Simulation summary

Task: estimate the r²SCAN, with faces that a learned potential relaxed and DFT didn't result for Sc4SbTe4 [#12].
Answer: formation energy of a 5 nm particle, from slabs that a learned potential relaxed and DFT didn't -1.231 eV per atom

Task: estimate the hybrid DFT (HSE06) result for SmMoO4Cl [#12] (remark: 4f levels left out).
Answer: computed least direct gap 4.42 eV and computed band gap with spin-orbit coupling 4.04 eV

Q: What does DFT (PBEsol) give for Ca3Ti2O7 [Cmc21]?
A: The density is 3.86 g/cm³ and the energy above competing phases is 8 meV/atom.
Measurements on Ca3Ti2O7 (Cmc21) find a density of 3.75 g/cm³ (annealed at 1200 C).

Q: What does r²SCAN+rVV10 give for SnSi7 [#215]?
A: The shear modulus is 59 GPa and the Young's modulus is 145 GPa.

Q: What does DFT (r2SCAN) give for LaCo2As2 [I4/mmm]?
A: The elongation of the equilibrium shape is 1, the flatness of the equilibrium shape is 1.575, the mean surface energy of the equilibrium shape is 0.86 J/m², the formation energy of a 5 nm particle is -0.628 eV per atom and the sphericity of the equilibrium shape is 0.85.

Task: estimate the DFT (r2SCAN) result for Ag2SiS3(11-2) surface [#14].
Answer: surface energy 0.33 J/m²

Task: estimate the hybrid DFT (HSE06) result for LaP3O9 [C2221].
Answer: computed band gap 7.53 eV

Q: What does DFT (r2SCAN) give for L12-ordered CoPt3(111) surface?
A: The adsorption energy of whole H2O in r2SCAN is -0.55 eV.

Task: estimate the RPBE result for the (10-10) surface of HfTa2 [P63/mmc].
Answer: adsorption energy of H by RPBE -1.014 eV

Q: What does DFT (r2SCAN) give for Na2Pd3O4(001) surface [#71]?
A: The surface energy is 0.48 J/m².

Task: estimate the r²SCAN+rVV10 result for rhombohedral Ba2BiTaO6(10-14) surface (remark: perhaps lowered by a distortion).
Answer: surface energy 0.76 J/m²

Task: estimate the DFT (r2SCAN) result for β-hafnium(IV) fluoride.
Answer: density 7.06 g/cm³, energy above competing phases 7 meV/atom and cohesive energy 6.06 eV/atom
In the lab, HfF4 (C2/c) shows a density of 7.13 g/cm³ (monoclinic) and a cohesive energy of 5.97 eV per atom (heats of formation).

Task: estimate the hybrid DFT (HSE06) result for Lu2WO6 [#13].
Answer: computed least direct gap 4.75 eV

Q: What does r²SCANh give for Pb16HfTi7O32 [#8]?
A: The computed band gap is 3.55 eV.

Q: What does r²SCAN+U give for Sr7Cu8ZnO16 [#8]?
A: The volume is 13.0 Å³ per atom.

Q: What does an optimally tuned hybrid (PBE-based, with a spin-orbit correction) give for InAlSb2 [#115]?
A: The computed excess of the least direct gap over the band gap, by the optimally tuned hybrid is 0.00 eV.

Q: What does r²SCAN0 give for Ca2BiO2(AsO4) [Cmc21]?
A: The magnetic moment is 0.00 μB per atom.

Q: What does DFT (r2SCAN) give for Heusler Rh2MnGe?
A: The volume is 13.8 Å³ per atom.

Task: estimate the r²SCANh result for Sr3MgZr4(AsO4)8 [#8].
Answer: formation energy -2.34 eV per atom

Task: estimate the the study of a defect (r²SCAN, against HSE06's band edges) result for a P-on-Te substitution in tellurium pentoxide [#4].
Answer: defect's formation energy in mid-gap, under the growth that favours it 1.54 eV

Task: estimate the DFT (r2SCAN) result for Ba2YInTe5 [#36].
Answer: formation energy -1.58 eV per atom

Q: What does optB88-vdW give for VSe2 [P63/mmc] (remark: the magnetic order is undecided)?
A: The magnetic moment is 0.00 μB per atom.

Q: What does DFT (r2SCAN) give for CoCu3Al4(001) surface [#123]?
A: The surface energy is 1.44 J/m².

Q: What does DD-r²SCANH with spin-orbit coupling give for BeGeAs2 [I-42d]?
A: The excess of the least direct gap over the band gap by DD-r2SCANH is 0.46 eV.

Q: What does hybrid DFT (HSE06) give for HgIn4P4S [R3m]?
A: The formation energy is -0.33 eV per atom.

Q: What does r²SCAN+rVV10 give for the (110) surface of AgZn2BO4 [I-42m]?
A: The surface energy is 1.17 J/m².

Q: What does r²SCAN+rVV10 give for Dy2NiSb4(101) surface [#115] (no spin)?
A: The surface energy is 1.06 J/m².

Task: estimate the DFT (r2SCAN) result for Rb2AsS3 [#12].
Answer: formation energy -0.93 eV per atom

Q: What does DFT (r2SCAN) give for Ta3S2(010) surface [#39]?
A: The surface energy is 0.22 J/m².

Task: estimate the DFT (r2SCAN) result for Fe2Co2Al(101) surface [#139].
Answer: surface energy 2.62 J/m²

Task: estimate the DFT (r2SCAN) result for the (10-14) surface of NaNdO2 [R-3m].
Answer: surface energy 0.71 J/m²

Q: What does r²SCAN+U+rVV10 give for Mn2NbS6 [#12]?
A: The density is 3.67 g/cm³, the energy above competing phases is 153 meV/atom and the states at Fermi level is 0.19 per eV per atom.